First-principles data

r2SCAN+rVV10 predicts that a molybdenum diboride (10-11) (R-3m)/strontium telluride (100) (Fm-3m) stack has a minimum interfacial distance of 2.57 angstrom and a dipole potential step across the interface of 1.43 eV.
r2SCAN+rVV10 gives an aluminum(100) (Fm-3m)/silicon(100) (Fd-3m) stack, coincidence cell 4 a minimum interfacial distance of 2.44 angstrom and a dipole potential step across the interface of -0.253 eV.
r2SCAN+rVV10 gives a zirconium(10-10) (P63/mmc)/yttrium chromite (110) (Pnma) stack a minimum interfacial distance of 2.08 angstrom and a dipole potential step across the interface of 0.308 eV.
r2SCAN+rVV10 gives Pm-3m ScAl3(110) on Ia-3 In2O3(110) a minimum interfacial distance of 1.73 angstrom and a dipole potential step across the interface of -0.266 eV.
r2SCAN+rVV10 predicts that a platinum(111) (Fm-3m)/lead polonide (111) (Fm-3m) stack has a minimum interfacial distance of 2.68 angstrom and a dipole potential step across the interface of 2.18 eV.
r2SCAN+rVV10 gives a ScPd3(110) (Pm-3m)/praseodymium scandate (100) (Pnma) stack a minimum interfacial distance of 2.02 angstrom and a dipole potential step across the interface of 0.696 eV.
r2SCAN+rVV10 predicts that I41/amd Sn(100) on P21/m HfSe3(101), fit 3 has a minimum interfacial distance of 2.65 angstrom and a dipole potential step across the interface of -1.35 eV.
r2SCAN+rVV10 gives a ditungsten carbide (010) (Pbcn)/4H silicon carbide (10-10) stack a minimum interfacial distance of 1.86 angstrom and a dipole potential step across the interface of -0.359 eV.
r2SCAN+rVV10 gives a RbHoSe2(10-14) (R-3m)/aluminum phosphate (10-10) (P3121) stack a minimum interfacial distance of 2.14 angstrom.
r2SCAN+rVV10 predicts that an YPd3(110) (Pm-3m)/CaMg2Bi2(0001) (P-3m1) stack has a minimum interfacial distance of 2.61 angstrom.
r2SCAN+rVV10 gives a Bi2Se3O10(100) (C2/c)/aluminum phosphide (100) (F-43m) stack a minimum interfacial distance of 1.61 angstrom and a dipole potential step across the interface of 0.267 eV.
r2SCAN+rVV10 gives Fm-3m Au(111) on I-42d ZnSiAs2(110), fit 2 a minimum interfacial distance of 2.37 angstrom and a dipole potential step across the interface of 0.522 eV.
r2SCAN+rVV10 predicts that a Pd3Sn(100) (Pm-3m)/AgIn5Se8(001) (P-42m) stack has a minimum interfacial distance of 2.47 angstrom and a dipole potential step across the interface of -0.268 eV.
r2SCAN+rVV10 gives an antimony(0001) (R-3m)/CaMg2Bi2(0001) (P-3m1) stack a minimum interfacial distance of 2.92 angstrom and a dipole potential step across the interface of 0.250 eV.
r2SCAN+rVV10 predicts that a nickel antimonide (0001) (P63/mmc)/digallium pentatelluride (100) (I4/m) stack, coincidence cell 2 has a minimum interfacial distance of 2.54 angstrom and a dipole potential step across the interface of -0.933 eV.
r2SCAN+rVV10 predicts that an aluminum(111) (Fm-3m)/bismuth orthosilicate (100) (I-43d) stack, coincidence cell 3 has a minimum interfacial distance of 1.78 angstrom and a dipole potential step across the interface of -0.120 eV.
r2SCAN+rVV10 predicts that Pm-3m Ni3Ge(110) on Pnma GeSe(100) has a minimum interfacial distance of 2.24 angstrom and a dipole potential step across the interface of 0.491 eV.
r2SCAN+rVV10 gives an aluminum(111) (Fm-3m)/indium tantalate (110) (P2/c) stack a minimum interfacial distance of 1.86 angstrom and a dipole potential step across the interface of 0.692 eV.
r2SCAN+rVV10 predicts that I4/m Nb5Se4(110) on I4/mmm Li2CN2(100) has a minimum interfacial distance of 2.37 angstrom and a dipole potential step across the interface of 0.988 eV.
r2SCAN+rVV10 predicts that a magnesium(0001) (P63/mmc)/potassium telluride (110) (Fm-3m) stack, coincidence cell 3 has a minimum interfacial distance of 2.88 angstrom and a dipole potential step across the interface of 1.39 eV.
r2SCAN+rVV10 predicts that a vanadium diboride (10-11) (P6/mmm)/zinc sulfide (110) (F-43m) stack has a minimum interfacial distance of 1.94 angstrom and a dipole potential step across the interface of 0.407 eV.
r2SCAN+rVV10 gives a cobalt(100) (Fm-3m)/aluminum phosphide (100) (F-43m) stack a minimum interfacial distance of 2.24 angstrom and a dipole potential step across the interface of -1.92 eV.
r2SCAN+rVV10 gives a ruthenium aluminide (111) (Pm-3m)/strontium metatantalate (101) (Pnma) stack a minimum interfacial distance of 1.87 angstrom and a dipole potential step across the interface of 2.04 eV.
r2SCAN+rVV10 gives a tantalum(110) (Im-3m)/germanium selenide (100) (Pnma) stack, coincidence cell 2 a minimum interfacial distance of 2.53 angstrom and a dipole potential step across the interface of 1.19 eV.
r2SCAN+rVV10 gives a titanium nitride (100) (Fm-3m)/bismuth dioxide (11-1) (C2/c) stack a minimum interfacial distance of 1.69 angstrom and a dipole potential step across the interface of -2.51 eV.
r2SCAN+rVV10 predicts that a Pd2B(010) (Pnnm)/barium oxide (100) (Fm-3m) stack has a minimum interfacial distance of 2.03 angstrom and a dipole potential step across the interface of 2.53 eV.
r2SCAN+rVV10 predicts that Fd-3m C(100) on P41212 SiO2(001) has a minimum interfacial distance of 1.40 angstrom and a dipole potential step across the interface of -1.18 eV.
r2SCAN+rVV10 predicts that Pnma NiSi(001) on Pnma SrIn2O4(001) has a minimum interfacial distance of 1.65 angstrom and a dipole potential step across the interface of 1.10 eV.
r2SCAN+rVV10 predicts that a titanium trialuminide (101) (I4/mmm)/Sr2PdO3(001) (Immm) stack has a minimum interfacial distance of 1.77 angstrom and a dipole potential step across the interface of 1.99 eV.
r2SCAN+rVV10 predicts that a titanium nitride (100) (Fm-3m)/lithium niobate (11-20) (R3c) stack has a minimum interfacial distance of 1.93 angstrom and a dipole potential step across the interface of -1.52 eV.
r2SCAN+rVV10 predicts that Fm-3m TiN(100) on Fm-3m BaO(100) has a minimum interfacial distance of 1.95 angstrom and a dipole potential step across the interface of 1.97 eV.
r2SCAN+rVV10 predicts that a hafnium digermanide (010) (Cmcm)/hafnium disulfide (0001) (P-3m1) stack has a minimum interfacial distance of 2.49 angstrom and a dipole potential step across the interface of -1.32 eV.